Calculated properties

We ran DFT (r2SCAN) on a-InGaZnO4 (cooled at 270 K/ps) with interstitial H (charge +1, as a hydroxyl whose O is bonded to Ga at 1.87 Å, In at 2.14 Å, with the next O 1.55 Å from H) (remark: a learned potential made the glass; this method's wavenumbers just missed their lab check) and found that its harmonic O-H stretch wavenumber is 2617 cm-1, its O-H bond length is 1.022 Å and its Bader charge of H is 0.64 e.